Calculated properties

HSE06 predicts that P replacing O (P$_\text{O}$) in cubic indium sesquioxide (net spin 1 μB at charge +2 and 0 μB at charge +1) (remark: it has rearranged away from the named sites; one charge is never the lowest (negative U); the host also self-traps holes; such values missed their lab check) has an emission width at 0 K (hole capture at charge +1) of 0.41 eV.
DD-r²SCAN gives Nb replacing Ga (Nb$_\text{Ga}$) in wurtzite gallium(III) nitride (space group P6$_{3}$mc) (net spin 0 μB at charge +2 and 1 μB at charge +1) (remark: such values missed their lab check) an emission width at 0 K (hole capture at charge +1) of 0.47 eV.
r2SCAN gives P replacing O (P$_\text{O}$) in baddeleyite-type hafnium dioxide (on the O site with 3 Hf neighbours at a mean 2.08 Å, net spin 1 μB at charge 0 and 0 μB at charge -1) (remark: one charge is never the lowest (negative U); such values missed their lab check) an emission width at 0 K (electron capture at charge 0) of 0.50 eV.
HISS predicts that Cr on Zr's site in monoclinic ZrO2 (space group P21/c) (net spin 0 μB at charge +2 and 1 μB at charge +1) (remark: the same atoms are lower as another defect; the spin is unsure; a lower electronic state was found; such values missed their lab check) has an emission width at 0 K (electron capture at charge +2) of 0.55 eV.
DD-r²SCAN predicts that a N self-interstitial (N$_\text{i}$) in β-trisilicon tetranitride (space group P6$_{3}$/m) (net spin 1 μB at charge -2 and 0 μB at charge -3, in a metastable form at charge -3) (remark: one charge is never the lowest (negative U); such values missed their lab check) has an emission width at 0 K (hole capture at charge -3) of 0.72 eV.
r2SCAN gives C replacing O (C$_\text{O}$) in monoclinic gallia (on the O site with 3 Ga neighbours at a mean 1.87 Å, net spin 0 μB at charge +2 and 1 μB at charge +1, in a metastable form at charge +2) (remark: one charge is never the lowest (negative U); a lower electronic state was found; such values missed their lab check) an emission width at 0 K (electron capture at charge +2) of 0.58 eV.
DD-r²SCAN gives a Mg–vacancy defect pair (Mg$_\text{Si}$–V$_\text{C}$) in 4H-carborundum (on the hexagonal site of C and the quasi-cubic site of Si, net spin 1 μB at charge -1 and 0 μB at charge -2, in a metastable form at charge -1) (remark: such values missed their lab check) an emission width at 0 K (hole capture at charge -2) of 0.41 eV.
HISS gives a vacancy–H defect pair (V$_\text{Si}$–H$_\text{i}$) in c-elemental silicon (net spin 1 μB at charge 0 and 2 μB at charge -1) (remark: the spin is unsure; such values missed their lab check) an emission width at 0 K (electron capture at charge 0) of 0.14 eV.
HSE06 predicts that an Y–vacancy defect pair (Y$_\text{Al}$–V$_\text{Al}$) in wurtzite aluminium nitride (net spin 2 μB at charge -1 and 1 μB at charge -2, in a metastable form at charge -1) (remark: such values missed their lab check) has an emission width at 0 K (electron capture at charge -1) of 0.51 eV and an emission width at 0 K (hole capture at charge -2) of 0.42 eV.
HSE06 gives C replacing O (C$_\text{O}$) in alpha-quartz silicon dioxide (net spin 2 μB at charge 0 and 1 μB at charge -1) (remark: such values missed their lab check) an emission width at 0 K (electron capture at charge 0) of 0.67 eV and an emission width at 0 K (hole capture at charge -1) of 0.67 eV.
HISS predicts that interstitial B (B$_\text{i}$) in zinc-blende Si$_{0.5}$Ge$_{0.5}$ (an ordered alloy, net spin 1 μB at charge 0 and 0 μB at charge -1, in a metastable form at charge 0) (remark: one charge is never the lowest (negative U); such values missed their lab check) has an emission width at 0 K (electron capture at charge 0) of 0.15 eV and an emission width at 0 K (hole capture at charge -1) of 0.11 eV.
HISS gives the Sn–vacancy pair (Sn$_\text{Ge}$–V$_\text{Ge}$) in diamond-cubic germanium (space group Fd$\bar{3}$m) (net spin 1 μB at charge -1 and 0 μB at charge -2) (remark: it has rearranged away from the named sites; depends on the cell's size; such values missed their lab check) an emission width at 0 K (electron capture at charge -1) of 0.06 eV and an emission width at 0 K (hole capture at charge -2) of 0.05 eV.
HSE06 predicts that Ga replacing P (Ga$_\text{P}$) in cubic indium(III) phosphide (space group F$\bar{4}$3m) (net spin 3 μB at charge +1 and 2 μB at charge 0) (remark: the same atoms are lower as another defect; the spin is unsure; such values missed their lab check) has an emission width at 0 K (electron capture at charge +1) of 0.17 eV and an emission width at 0 K (hole capture at charge 0) of 0.15 eV.
DD-r²SCAN gives W replacing Hf (W$_\text{Hf}$) in monoclinic ordered Hf$_{0.5}$Zr$_{0.5}$O$_{2}$ (space group Pc) (net spin 0 μB at charge +2 and 1 μB at charge +1) (remark: such values missed their lab check) an emission width at 0 K (electron capture at charge +2) of 0.53 eV.
HISS gives S replacing O (S$_\text{O}$) in α-aluminium oxide (net spin 1 μB at charge +5 and 0 μB at charge +4) (remark: it has rearranged away from the named sites; an unsure charge correction; such values missed their lab check) an emission width at 0 K (electron capture at charge +5) of 0.64 eV.
DD-r²SCAN gives substitutional Ga (Ga$_\text{C}$) in cubic carbon (C) (space group Fd$\bar{3}$m) (net spin 2 μB at charge +1 and 1 μB at charge 0) (remark: such values missed their lab check) an emission width at 0 K (electron capture at charge +1) of 0.33 eV.